Calculated properties

When Al$_{0.67}$Sc$_{0.33}$N:Zn (layered hexagonal, planarity enforced, Zn = 18.8% of cations, compensating V_N = 6.25% of N sites) (0 GPa, Al$_{23}$Sc$_{16}$Zn$_{9}$N$_{45}$ quasirandom supercell, single configuration) is calculated with HSE06 on r²SCAN+rVV10 geometries (remark: not checked against measurements), the E − E$_{wz}$ is 27.1 meV per formula unit.

When an O atom (bonded to 2 In, 1 Ga and 1 Zn; 3.57 Å from the defect) at an O vacancy holding two H (charge 0; as two H on metals; the missing O was bonded to 1 In, 1 Ga and 2 Zn; nearest metals In at 1.9 Å, Ga at 2.0 Å, Zn at 2.1 Å, Zn at 2.2 Å and Zn at 3.6 Å) in amorphous In-Ga-Zn-O (In:Ga:Zn = 2:1:1) is calculated with HSE06 on r²SCAN geometries (remark: such values missed their lab check; a learned potential made the glass; the sign means little, as η is near 1), the nuclear quadrupole coupling constant C_Q of ¹⁷O is 0.43 MHz.

When MoF6 adsorbed on disordered RuO2 layer on Ru(0001), with 3.8 OH per nm² (a model of ruthenium's native oxide) (1.57 nm² cell) is calculated with rev-vdW-DF2//r²SCAN+rVV10 (remark: not checked against measurements; a structure isn't fully relaxed; its electronic state is in doubt; one patch of a glass that a learned potential made; the reference surface relaxed to a lower form), the E$_{ads}$ of the molecule (negative = bound) is -1.15 eV.

When the etch step HCl(g) → Cl (on 2 Hf) + H (on 1 O) (HCl splitting its H-Cl bond, starting over Hf and O) on clean monoclinic HfO$_{2}$(001) surface (surface unit cell of 1.06 nm²) is calculated with ωB97M-V//r²SCAN+rVV10 (remark: not checked against measurements; the surface is metastable, as it has a lower form), the energy of reaction, separated reactants to product is -2.34 eV.

We ran r²SCAN on Ti substituting for Si at the metastable form of the coincidence interface of C54 TiSi2(001) with N-terminated wurtzite AlN(000-1) (substituting for Si 2.8 Å from the interface plane, one antisite atom per 0.79 nm², matched at 4:9 surface cells, rotated by 0.1°, AlN strained by 2.5% and 1.9%, with a the shortest axis and c the longest) (remark: not checked against measurements; an idealized interface, with no sites tried inside the AlN; the clean interface may be only metastable) and found that its segregation energy relative to a substitutional site in bulk TiSi$_{2}$ (negative = favorable segregation) is -1.33 eV.

We ran r²SCAN+rVV10 on HfO$_{2}$:Al (Pca2₁, 12.5% cation-site substitution, 3.12% of O sites vacant for charge balance) ((001)-oriented film at +2% biaxial strain, single Hf$_{28}$Al$_{4}$O$_{62}$ special quasirandom structure) (remark: a more distorted form of the stress-free polar phase is lower) and found that its volume per cation is 33.78 Å^3, its avg. polar displacement of anions vs. ideal fluorite lattice sites is 0.176 Å and its average in-plane normal stress, (σ$_{1}$ + σ$_{2}$)/2, tension positive is 7.0 GPa.

When As in place of one Mo atom 0.1 Å below the Mo/Si-terminated tetragonal MoSi2(110) surface (As relaxes off the site) is calculated with rev-vdW-DF2 (remark: metastable, as the impurity lies lower away from the site), the vertical offset of As above the highest atoms of the clean substrate is 1.38 Å, the off-site displacement of As is 1.82 Å, the distance from the arsenic atom to its nearest silicon neighbor is 2.31 Å, the Bader net atomic charge Q(As) is -0.51 e and the maximum host-atom displacement Δr$_{max}$ is 0.48 Å.

We ran r²SCAN ΔSCF on r²SCAN+rVV10 geometries on an N atom (in C8H24N4Ta; bonded to 2 C and Ta; N-C 1.44 to 1.46 Å, N-Ta 2.04 Å) of reacted Ta(NMe2)5 (split into C8H24N4Ta (on Si and Ti) and C2H6N (on Ti)) on clean (001) face of TiSi$_{2}$ in the C54 structure (coverage 0.64 × 10¹⁴ cm⁻²) (remark: not checked against measurements; the thin slab distorts; the surface is metastable, as it has a lower form; other products may be lower) and found that its N 1s binding energy shift relative to the average over inequivalent N atoms bonded to 2 C and Ta in gas-phase Ta(NMe2)5, with the work function of the adsorbate-free surface added is -0.73 eV, its initial-state part of the N 1s shift (relative to N bonded to 2 C and Ta in gaseous Ta(NMe2)5, the mean over its unlike such atoms, after adding the adsorbate-free surface's work function) is 1.24 eV and its final-state (screening) part of the N 1s shift (relative to N bonded to 2 C and Ta in gaseous Ta(NMe2)5, the mean over its unlike such atoms, after adding the adsorbate-free surface's work function) is -1.97 eV.

When Ge(OH)F$_{2}$–OGe(OH)$_{3}$ + H2O (aqueous Ge–O cleavage, GeO$_{2}$ cluster model) (in neat water with 3 additional explicit waters, associative route) is calculated with PBE0-D3(BJ)/SMD//B3LYP-D4 (remark: this method missed its lab check), the G(reactant complex) − G(separated reactants) at 25 °C is -0.5 kJ mol⁻¹, the free energy of the Ge–O bond-forming transition state TS1 relative to the isolated reactants at 25 °C is 9.0 kJ mol⁻¹, the ΔG(INT1, adduct) at 25 °C relative to separated reactants is -7.2 kJ mol⁻¹, the G(TS2) − ΣG(isolated reactants) for the Ge–O bond-forming step at 25 °C is 4.5 kJ mol⁻¹, the Gibbs free energy of the second intermediate (adduct) relative to the separated reactants at 25 °C is -6.6 kJ mol⁻¹ and the Gibbs free energy of the third intermediate (adduct) relative to the separated reactants at 25 °C is 11.0 kJ mol⁻¹.

When the reaction O-H* + HfCp2Me2 → O-Hf(C5H5)2Me* + CH4 (HfCp2Me2 = bis(cyclopentadienyl)dimethylhafnium) at a full inhibitor layer of (dimethylamino)trimethylsilane (bound by SiMe3(NMe2) + H* → SiC3H9* + C2H7N; 2.8 per nm²) on a-SiO$_{2}$ with a surface OH coverage of 4.1 per nm² (1.45 nm² surface unit cell) is calculated with rev-vdW-DF2//r²SCAN+rVV10 (remark: not checked against measurements; from a constrained structure, not a true saddle; one patch of a glass that a learned potential made; the slab has a lower form; the true top may be higher), the E$_{TS}$ − E(separated reactants) is 2.26 eV, the activation barrier from the adsorbed state is 2.76 eV and the change in transition-state energy due to the inhibitor (inhibited − uninhibited, most favorable site on each) is 2.98 eV.

We ran rev-vdW-DF2 on monolayer PtS2 on a polar monolayer of α-In2Se3 (2×2 on √3×√3 cells, rotated by 30°, the polar layer strained to fit, as the polar layer's dipole switches from away from PtS2 to toward it) (remark: not checked against measurements) and found that its ΔE/A is 0.91 meV/Å^2, its shift of the electrostatic potential in the vacuum above relative to that in the vacuum below is 2.193 V and its variation of the average electric potential at the PtS$_{2}$ atomic positions, measured from the corresponding polar-layer average is 1.060 V.

When ReCoB in Pnma, #62 (r2SCAN-relaxed structure, b < a < c) is calculated with PBEsol + Boltzmann transport with a constant mean free path (remark: the same calculation in r2SCAN missed its lab check; so anisotropic that a polycrystal's value can lie far from the mean), the apparent carrier density 1/(e·abs(⟨R$_{H}$⟩)) at 295 K is 2.94 ×10²² cm⁻³ and the ratio of Hall mobility to mean free path (in nm) at 295 K is 1.59 cm²/(V s).

We ran rev-vdW-DF2 on r²SCAN+rVV10 geometries on the reaction Si-N + HCl → Si-Cl + H-N of one molecule with one Si-N bond in Si$_{3}$N$_{4}$ glass (breaking one 1.65 Å bond, chosen for its low saddle-point energy, between an attacked Si with 4 N ligands and a leaving N linking 3 Si at 118° and 132° to the bond) (remark: the same calculation in r2SCAN+rVV10 missed its lab check on reaction energies; a learned potential made the glass; the molecule falls apart with no barrier; the attacked bond doesn't fully break) and found that its ΔE$_{r}$ with respect to the isolated gas molecule and the empty glass host (exothermic if < 0) is 0.02 eV.

When the reaction CH3NH2* → CH2NH2* + H* on Si-terminated TaSi2(10-12) is calculated with RPBE//rev-vdW-DF2 (remark: not checked against measurements), the ΔE$_{rxn}$ (species adsorbed separately) is 0.00 eV.

We ran r²SCAN+rVV10 on CHF$_{3}$ adsorbate on the clean (0001) surface of cobalt (non-dissociative adsorption, θ = 1.19 nm⁻²) and found that its adsorbate net charge from Bader analysis is -0.05 e, its ΔΦ$_{ads}$ is 0.08 eV and its modulus of the adsorbate's Hirshfeld-projected spin magnetic moment is 0.02 μB.

When the aqueous cleavage of the Si-C bond of Si(OH)3-CH2NH2 (a cluster model of a low-k film, as made or after a plasma) by HF2⁻ (associative pathway, 3 additional explicit waters, etchant concentration 1 mol/L) is calculated with B3LYP-D4/C-PCM (remark: this method missed its lab check; B3LYP-D4 and ωB97M-V disagree, so the saddle may be misplaced), the Gibbs energy change at 25 °C on going from the structure at the foot of the ωB97M-V barrier to the one at its top is 134.7 kJ mol⁻¹.

When antipolar orthorhombic (Pbca) ZrO$_{2}$ doped with 18.8 cat.% Y, charge-compensated by oxygen vacancies on 4.69% of the O sites (0 GPa, Zr$_{26}$Y$_{6}$O$_{61}$ quasirandom supercell, single configuration) is calculated with r²SCAN+rVV10 (remark: the antipolar phase is strongly distorted; a more distorted form of the stress-free antipolar phase is lower), the volume per cation is 34.57 Å^3.

We ran scalar-relativistic ωB97M-V on the isolated neutral Ne–Ca diatomic system (lowest unrestricted SCF solution located) (remark: unlike r2SCAN's) and found that its N$_{α}$ − N$_{β}$ at R = 0.8 Å is 0.00.

We ran r²SCAN ΔSCF on r²SCAN+rVV10 geometries on an F atom (bonded to 3 Cu of the surface; one of 2 alike) of reacted NF3 (split into FN (on Cu) and 2 × F (on Cu)) on bare Cu(111) (coverage 1.14 per nm²) (remark: not checked against measurements; other products may be lower) and found that its ΔE$_{B}$(F 1s) relative to N-bonded F in NF$_{3}$ gas with the surface's pre-adsorption work function added is -6.96 eV, its F 1s XPS shift due to initial-state effects, relative to N-bound F in NF$_{3}$ vapor, after adding the work function of the surface without adsorbate is -3.04 eV and its F 1s BE shift due to final-state effects, referenced to F bound to N in NF$_{3}$ vapor (WF of the adsorbate-free surface added to the BE) is -3.92 eV.

We ran rev-vdW-DF2//r²SCAN+rVV10 on the reaction Hf(MeCp)2Me(OMe) → Hf(MeCp)2(OMe)* + Me* (Hf(MeCp)2Me(OMe) = methoxo(methyl)bis(methylcyclopentadienyl)hafnium) at a full inhibitor layer of butanal (bound by butanal → C4H7O* + ½ H2; 4.0 per nm²), less one molecule per cell, on W(110) (clean surface) (1.48 nm² surface unit cell) (remark: not checked against measurements; the inhibitors move aside, over an unknown barrier) and found that its adsorbed-product state energy with respect to the isolated reactants is 1.81 eV.

We ran HSE06 on a Si dangling bond (backed by two C and one N) with added H near the interface of nitrided SiO2 on 4H-SiC(11-20) (site 0.7 Å into 4H-SiC from slab interface 1) (remark: one site in one model; a lower structure may be missing; this method missed its lab check) and found that its reaction energy of defect passivation against molecular H$_{2}$, with the Fermi level half the band gap above the 4H-SiC valence band edge (positive if endothermic, negative if exothermic) is -1.68 eV.

When C in Fd$\bar{3}$m, #227 (sheared along [110] on (001), cell otherwise free to relax) is calculated with r²SCAN, the separation of the neighboring carbon atoms pulled apart most when sheared to 0% strain is 1.541 Å, the separation of the neighboring carbon atoms pulled apart most when sheared to 1.4% strain is 1.551 Å, the separation of the neighboring carbon atoms pulled apart most when sheared to 3.5% strain is 1.566 Å, the separation of the neighboring carbon atoms pulled apart most when sheared to 7% strain is 1.594 Å, the separation of the neighboring carbon atoms pulled apart most when sheared to 10.5% strain is 1.627 Å and the separation of the neighboring carbon atoms pulled apart most when sheared to 14% strain is 1.664 Å.

When the gas-phase dissociative ionization e⁻ + Rh(acac)(C2H4) → Rh(C2H4)⁺ + acac + 2 e⁻ (acac: acetylacetonato) is calculated with PBE0-D3(BJ)//ωB97X-D3(BJ) (remark: not checked against measurements), the thermochemical threshold E$_{th}$(0 K) is 10.46 eV.

We ran ωB97M-V//ωB97X-D3(BJ) on the gas-phase protolysis WH2Cp2 + CH3OH → WH2(CH3O)Cp + CpH and found that its transmission coefficient κ (Eckart tunneling, highest TS, 100 °C) is 3.1, its transmission coefficient κ (Eckart tunneling, highest TS, 200 °C) is 2, its transmission coefficient κ (Eckart tunneling, highest TS, 300 °C) is 1.6 and its transmission coefficient κ (Eckart tunneling, highest TS, 400 °C) is 1.4.